DFT results

With LAK with a full core hole on r2SCAN geometries, we obtain for an O atom (neighbours Ga at 1.87 Å (which has 4 O), Zn at 1.89 Å (4 O), Zn at 1.96 Å (4 O); 2.54 Å from the defect) at an O vacancy (charge 0; the missing O was bonded to 1 In and 3 Zn; nearest metals In at 1.6 Å, Zn at 1.8 Å, Zn at 2.2 Å, Zn at 2.6 Å and In at 3.2 Å) in non-crystalline InGaZnO4 (1 eV broadening, energies calibrated against the measured ZnO peak) (remark: such values missed their lab check; a learned potential made the glass) a photon energy at which the O K-edge absorption cross section first reaches 0.25 Mb of 532.00 eV, an E_centroid (O K-edge XAS, 528–548 eV) of 538.76 eV, an E_peak (O K-edge XAS, peak 1 of 4) of 533.5 eV, a position of the 2nd of 4 oxygen K-edge absorption peaks of 538.4 eV, an O K-edge photoabsorption peak location (no. 3 of 4) of 542.8 eV and a position of the 4th of 4 absorption peaks at the O K edge of 545.4 eV. Calculations on HCl-induced splitting of Ti(OH)2F-OTi(OH)3 (TiO2 model cluster) at its Ti–O bond under aqueous conditions (3 additional explicit water molecules, 1 M preassociated etchant, incoming ligand binds to the metal first) with LC-ωPBE-D3(BJ)/SMD//B3LYP-D4 (remark: this method missed its lab check; includes the metal's uptake of water; the metal may hold too few waters; forms with a further bridge, which can be much lower, were left out) yield a ΔG of the reactant complex vs. separated reactants (25 °C) of -18.2 kJ/mol, an activation free energy from the separated reactants to the first transition state (Ti–Cl bond formation) at 25 °C of 10.8 kJ/mol, a ΔG(INT1) at 25 °C relative to separated reactants (scissile bond intact, incoming non-water ligand coordinated to the metal) of -17.5 kJ/mol, a ΔG of TS2 vs. separated reactants (H transfer, 25 °C) of -1.8 kJ/mol, a ΔG of the second intermediate vs. separated reactants (bond intact, new ligand other than H2O on the metal, 25 °C) of -4.8 kJ/mol and a Gibbs energy ΔG of the Ti–O bond-breaking transition state TS3 at 25 °C referenced to infinitely separated reactants of 3.3 kJ/mol. With transition-state theory on rev-vdW-DF2//r2SCAN+rVV10, we obtain for the reaction N-AlMe2* + NH3 → N-AlMe(NH2)* + CH4 (co-reactant's ligand exchange; following N-H* + AlMe3 → N-AlMe2* + CH4; the grafted Al is bonded to one N and one NH2 of the surface) on AlN (10-10) surface, NH2:Al = 1:1 and H:N = 1:1 in the top layer, NH2 on Al and H on N (0.93 nm² supercell) (remark: r2SCAN+rVV10 missed its lab check on barriers; a higher saddle may lie on the way) a log10 r (r in s⁻¹ per free site), from the gas phase at 1 Torr and 100 °C of -12.4, a log10 r (r in s⁻¹ per free site), from the gas phase at 1 Torr and 200 °C of -9.1, a log10 r (r in s⁻¹ per free site), from the gas phase at 1 Torr and 300 °C of -7.0, a log10 r (r in s⁻¹ per free site), from the gas phase at 1 Torr and 400 °C of -5.4, a common logarithm of the rate constant in s⁻¹ for the adsorbed reactant to cross the barrier at 100 °C of -6.3 and a common logarithm of the rate constant in s⁻¹ for the adsorbed reactant to cross the barrier at 200 °C of -2.3. With harmonic transition-state theory on r2SCAN+rVV10//rev-vdW-DF2, we obtain for SiHI2* decomposition to SiHI* + I* on the Si termination of C49-TiSi2(021) in the a < c < b cell setting (remark: the same calculation in rev-vdW-DF2 missed its lab check on barriers; the surface itself rearranges; the saddle has no imaginary mode on a rigid slab) a decadic logarithm of the forward rate coefficient in s⁻¹ at 200 °C of 11.8, a decadic logarithm of the forward rate coefficient in s⁻¹ at 300 °C of 11.9 and a decadic logarithm of the forward rate coefficient in s⁻¹ at 400 °C of 11.9. With r2SCAN+rVV10//rev-vdW-DF2, we obtain for chlorine adatom on silicon-precovered molybdenum (110) (14.3 × 10¹⁴ Si atoms/cm²) (supercell area of 1.12 nm²) (remark: the same calculation in rev-vdW-DF2 missed its lab check on clean surfaces) an Ead (negative = bound) of -3.46 eV and an adsorption energy penalty vs. the clean surface (positive = weaker binding) of 1.11 eV. Calculations on the etch step *AlBr2 + *Br → AlBr3(g) (the Al is an adatom, and takes Br from the terrace) on Al(111) with 3.6 Br per nm² on its terrace (1.10 nm² cell) with rev-vdW-DF2//r2SCAN+rVV10 (remark: not checked against measurements) yield a reaction barrier of 0.01 eV, a reverse barrier from the adsorbed products of 0.34 eV and a largest cumulative energy rise from any state to a later one on the reaction and desorption pathway of 1.48 eV. Calculations on a free-standing (100) slab of polar orthorhombic (Pca21) ZrO2 with 6 cation layers (polarization along c, fluorine substituted for oxygen 2:1 on both surfaces, 2 O replaced per surface per 26 Å² cell) with r2SCAN+rVV10 (remark: not checked against measurements; the k-mesh can miss a band edge) yield an ionization energy averaged over both surfaces of 9.48 eV, an average electron affinity (EA) of the top and bottom surfaces of 4.94 eV and a theoretical E_gap (counting any surface states) of 4.54 eV. Calculations on Mg on Ga's site with added H near the interface of amorphous HfO2 on amorphous InGa3Zn2O8 (2.9 Å into the amorphous InGa3Zn2O8 from interface 1) with r2SCAN meta-GGA (remark: one site in one model; a metastable level in HSE06; the same calculation in HSE06 missed its lab check) yield a (+1/0) charge transition level above the VBM of amorphous InGa3Zn2O8 of 0.30 eV. Calculations on Ti2AlC MAX phase [P6_3/mmc] (crystal structure from r2SCAN) with LAK + Boltzmann transport with a constant mean free path (remark: not checked against measurements) yield a three-axis-averaged transverse orbital Δρ/ρ(0) at Bℓ = 100 T nm (ℓ the mean free path) of 1.1 %, a three-axis-averaged transverse orbital Δρ/ρ(0) at Bℓ = 1000 T nm (ℓ the mean free path) of 32 %, a longitudinal orbital MR ratio [ρ(B) − ρ(0)]/ρ(0) at Bℓ = 100 T nm, three-axis mean of 0.36 % and a longitudinal orbital MR ratio [ρ(B) − ρ(0)]/ρ(0) at Bℓ = 1000 T nm, three-axis mean of 6.5 %. With TASK on r2SCAN+rVV10 geometries, we obtain for hexagonal WS2 (2H, P63/mmc) with 12.5% V occupancy of the W site (2.3×10²¹ V atoms/cm³) (ordered uncharged dopants in a bulk layered crystal, r2SCAN+rVV10-optimized lattice of the undoped material, spin-orbit effects ignored) (remark: not checked against measurements) a magnetic moment per dopant atom of 0.16 μB, a V local moment of 0.14 μB and a magnetic moment on the neighbours of V of -0.02 μB. Calculations on the reaction Mo(cht)(CO)3 → Mo(cht)(CO)2* + CO (Mo(cht)(CO)3 = tricarbonyl(cycloheptatriene)molybdenum) on β-Si3N4(0001) with surface group densities of 6.0 nm⁻² (OH) and 6.0 nm⁻² (NH) (cell footprint 1.50 nm², gas pressure set to 10 Pa) with transition-state theory on rev-vdW-DF2//r2SCAN+rVV10 (remark: this method missed its lab check on sticking probabilities; a higher saddle may lie on the way; the slab has a lower form) yield a log10 of the net rate per site in s⁻¹ at 150 °C, ignoring competing reactions of -12.8, a log10 of the net rate per site in s⁻¹ at 250 °C, ignoring competing reactions of -10.7, a log10 of the net rate per site in s⁻¹ at 350 °C, ignoring competing reactions of -9.2 and a log10 of the net rate per site in s⁻¹ at 450 °C, ignoring competing reactions of -8.1. With optB88-vdW//rev-vdW-DF2, we obtain for Al(CH3)3* dissociation to Al(CH3)2* and CH3* on Al–Sc-terminated Al3Sc(111) with an adlayer of 16.4 Al atoms nm⁻² (supercell area of 1.16 nm²) (remark: the same calculation in rev-vdW-DF2 missed its lab check on clean surfaces' barriers; the surface itself rearranges; an adsorbed state may be short-lived; only an estimate, as no saddle converged; the top lies below the separated reactants or products) an energy barrier for the surface reaction from the adsorbed initial state of -0.01 eV. With r2SCAN meta-GGA, we obtain for a Ga atom (bonded to 4 O at 1.80 to 1.91 Å) in amorphous In-Ga-Zn oxide (In:Ga:Zn = 1:1:2) (defect-free, quenched sample 4) (remark: such values missed their lab check; a learned potential made the glass) a quadrupole interaction constant C_Q of the ⁷¹Ga nucleus of 18.5 MHz and a quadrupolar asymmetry of 0.68. With RPBE//rev-vdW-DF2, we obtain for the CH3CO* + O* → CH2CO* + OH* step on the (111) surface of Ni (remark: the barrier may be too low, as DFT didn't follow the whole path) an Ea relative to separately adsorbed reactants of 1.20 eV. Calculations on ZrCl [R-3m] (r2SCAN structure) with PBEsol + Boltzmann transport with a constant mean free path (remark: not checked against measurements; without dispersion, so weakly bound layers or chains may lie too far apart; the lattice has imaginary phonons at 295 K in one or more functionals) yield a three-axis-averaged transverse orbital Δρ/ρ(0) at Bℓ = 100 T nm (ℓ the mean free path) of 1.1 %, a three-axis-averaged transverse orbital Δρ/ρ(0) at Bℓ = 1000 T nm (ℓ the mean free path) of 62 %, a longitudinal orbital MR ratio [ρ(B) − ρ(0)]/ρ(0) at Bℓ = 100 T nm, three-axis mean of 0.29 % and a longitudinal orbital MR ratio [ρ(B) − ρ(0)]/ρ(0) at Bℓ = 1000 T nm, three-axis mean of 2.7 %. Calculations on S in place of one Mo atom 5.0 Å below the Si-terminated tetragonal MoSi2(112) surface (S relaxes off the site) with r2SCAN+rVV10 on rescaled rev-vdW-DF2 geometries (remark: the same calculation in rev-vdW-DF2 missed its lab check on pure metals) yield an energy to replace one molybdenum atom with sulfur, using gaseous H2S minus H2 as the source and solid molybdenum as the sink of 5.31 eV.